Simulation summary

r2SCAN predicts that a (100) slab of Pt₇Ag₅ (space group P2/m, monoclinic) (5.9 Å film) has a mean distance to the nearest neighbour of 2.726 Å, a distance between the film's outermost nuclei of 4.299 Å and a shortest distance between two atoms of 2.668 Å.